First-principles data

Mg3BN3 [P4/mmm], started as Pmmm
functional: WC
energy difference ΔE with respect to the P4/mmm phase: 0.00 meV per atom

CsGaS2-mC16 [C2/c]
functional: DD-r2SCANH
calculated electronic band gap: 5.51 eV

Zr4NiCu [I422]
functional: r²SCAN
formation energy from the elements: -0.21 eV atom⁻¹

ordered MgLaAgSi0.5Ge1.5 [C2]
functional: GGA-PBEsol
longitudinal wave velocity of the polycrystalline aggregate: 4.445 km s⁻¹
S-wave velocity of the polycrystalline material: 2.373 km s⁻¹
θ_D from the mean sound velocity: 287.9 K

ordered CsNa0.5Li0.5Te0.25Se0.75 [Fmm2]
functional: HSE
calculated electronic band gap: 3.07 eV

SrAs2S4 [P1]
functional: HSE
calculated electronic band gap: 2.18 eV

α-MgCl2 [R-3m]
functional: rev-vdW-DF2
frequency of the lowest Γ-point optical mode (negative values denote imaginary frequencies): 157.5 cm⁻¹
average κ_L at 300 K: 6.726 W/(m·K)
lattice thermal conductivity perpendicular to the c axis at 300 K: 9.396 W/(m·K)
lattice thermal conductivity (κ_xx + κ_yy + κ_zz)/3 at 300 K with one isotope per element: 6.875 W/(m·K)

Sc6Ga2O [Fm-3m]
functional: BLYP
remark: doubtful: it includes the strain energy of another functional's geometry
formation energy from the elements: -1.00 eV atom⁻¹

WNbAl10 [P312]
functional: HSE
frequency of the lowest Γ-point optical mode (negative values denote imaginary frequencies): 130.5 cm⁻¹

ordered In0.25Al0.75As0.5Sb0.5 [R3m], at 6 GPa
functional: GGA-PBEsol
calculated electronic band gap: 0.70 eV

CaZn5S4Te2 [P3m1]
functional: PET-MAD-S 1.6 (machine-learned potential)
formation energy from the elements: -0.92 eV atom⁻¹

Nb2Ag [C2/m]
functional: optB88-vdW
density of states N(E) averaged over approximately E_F ± 0.4 eV: 0.700 states/eV per atom

MgHfIrGa [F-43m]
functional: r²SCAN
a-axis length: 6.439 Å
ρ: 11.56 g/cm3
avg. NN distance r_NN: 2.788 Å

In2GaAsPSb [Cm]
functional: r²SCAN
a-axis length: 14.14 Å
length of lattice vector b: 4.261 Å
lattice parameter c: 6.044 Å
ρ: 5.301 g/cm3
avg. NN distance r_NN: 2.507 Å
interaxial angle β in the conventional cell: 114.9 °

YPd6Zn [P4/mmm]
functional: MACE-MPA-0 (machine-learned potential)
remark: without LO-TO splitting
highest Γ-point phonon frequency: 182 cm⁻¹

Ba4MgTe5 [R-3m]
functional: HSE
frequency of the lowest Γ-point optical mode (negative values denote imaginary frequencies): 32.32 cm⁻¹